First-principles data

crystal  system  theory  remark  result
gas-phase reaction LaPh3 → LaPh2 + Ph  -  CCSD(T)//PBE0-D3(BJ)  not checked against measurements  bond dissociation enthalpy (BDE) at 298 K 323.8 kJ/mol
TaCl5 adsorbed on the clean m-ZrO2(-111) surface  coverage 0.75 per nm², intact  rev-vdW-DF2//r²SCAN+rVV10  not checked against measurements  binding energy to the surface (negative if bound) -2.93 eV
SrTiO3 (perovskite, 4 f.u.) with Ta-for-Ti substitution (×2) and Sr vacancy (×1)  lowest arrangement found, stress-free, space group C2, pseudocubic axes a ≤ b ≤ c  r²SCAN+rVV10  not checked against measurements; the cell is polar, so this may be a frozen ferroelectric's response; its symmetry isn't settled; omits the quantum motion that keeps real SrTiO3 non-polar; includes local shifts around the defects  ionic polarization calculated from formal charges 3.8 μC/cm2
gas-phase reaction [V(OMe)4]2 → 2 V(OMe)4  -  ωB97M-V//PBE0-D3(BJ)  not checked against measurements; a ground state's spin is unsure  heat of dissociation at 298 K 110.3 kJ/mol; free energy change ΔG for the reaction at 298 K, 1 bar 37 kJ/mol; free energy change ΔG for the reaction at 500 K, 1 bar -7 kJ/mol; free energy change ΔG for the reaction at 700 K, 1 bar -48 kJ/mol
splitting of the silicon–nitrogen bond of Si(NH2)2-NH in the Si(NH2)2NH(SiH2NH)2 ring, a molecular model of silicon nitride, on reaction with HF2⁻ in water  3 further explicit waters, etchant at 1 mol/L, associative path  ωB97M-V/C-PCM//B3LYP-D4  this method missed its lab check; in ωB97M-V/SMD it lies below a neighboring minimum, so is no barrier from that side  relative free energy of the second transition structure (H transfer) at 25 °C, with the sum of the isolated reactants set to zero 50.7 kJ/mol; ΔG(TS3, H transfer) vs. separated reactants at 25 °C 49.5 kJ/mol
gaseous MoHCl4⁻  triplet, anion of: tetrachlorohydridomolybdenum  ωB97X-D3(BJ)  -  lowest integrated spin density on a single Cl atom (Hirshfeld partitioning) 0.05; max. Hirshfeld spin on any one Cl atom 0.12
gas-phase reaction Al(CH3CH(CH3)O)(CH3)2 + SiH(OSiH3)3 → Al(Si(OSiH3)3)(CH3CH(CH3)O)(CH3) + CH4  second reactant: a molecular model of a hydride; surface modeled: silica  ωB97X-D3(BJ)  -  reaction entropy ΔS_r (298 K, 1 bar) -63.5 J/(mol K); ΔZPVE from reactants to products 4.0 kJ/mol
the gas-phase abstraction IrCl(CO)3 + H → Ir(CO)3 + HCl  -  ωB97M-V//ωB97X-D3(BJ)  this method missed its lab check on activation energies; strong spin-orbit coupling is left out  H(TS) − H(separated reactants) at 298 K on the doublet (S = 1/2) surface -26.8 kJ/mol
[Pb(C2O4)(H2O)2](aq)  distorted seesaw, singlet, ligand bound by 2 carboxyl O; ligand, in any protonation state: oxalate  ωB97M-V/SMD//B3LYP-D4 with no outer waters  -  E(HOMO) -9.737 eV; LUMO energy (may be a diffuse state) 0.544 eV; continuum solvation free energy ΔG_solv -279.8 kJ/mol; dipole moment 24.29 D
amorphous In-Ga-Zn oxide (In:Ga:Zn = 4:1:1)  O atom (bonded to 2 In and 1 Ga; 3.69 Å from the defect) at interstitial H (charge +1; as a hydroxyl; nearest metals Zn at 2.4 Å, In at 2.5 Å, In at 2.6 Å, In at 2.7 Å and In at 2.7 Å)  LAK on r²SCAN geometries  such values missed their lab check; a learned potential made the glass  ¹⁷O C_Q 4.58 MHz
dissociation of adsorbed NH2NH into adsorbed NH2N and H on Ru(10-15)  -  harmonic transition-state theory on rev-vdW-DF2  this method missed its lab check on barriers  log10 of the forward rate constant in s⁻¹ at 200 °C 4.0; log10 of the forward rate constant in s⁻¹ at 300 °C 5.9; log10 of the forward rate constant in s⁻¹ at 400 °C 7.2; 300 °C reverse rate constant per site at unit coverages, log10(k/s⁻¹) 2.8
SiO2 in non-crystalline form  reaction Si-O + H2S → Si-SH + H-O of one molecule with one Si-O bond, at one 1.62 Å bond picked as typical, with the attacked Si bonded to 4 O, and the leaving O to 2 Si at an angle of 142° to the bond, in the product  r²SCAN+rVV10  a learned potential made the glass  interatomic distance from the attacked Si center to the leaving-group O 2.54 angstrom; interatomic distance from the attacked Si center to the S of the reacting molecule 2.14 angstrom; S(molecule)–H(transferred) distance 3.34 angstrom; O(leaving)–H(transferred) distance 0.97 angstrom